Within r2SCAN, V5Al (Cmmm) is found to have a net moment of 0.00 μB/atom.
Within r2SCAN, Pb3GeO5 (P2_1) is found to have a bulk modulus of 30 GPa.
MgAu8Ga2 (P-1) was studied in r2SCAN, where its bulk modulus equals 120 GPa.
Within r2SCAN+U, PuVO5 (C2/c) is found to have a volume of 15.9 Å³/atom.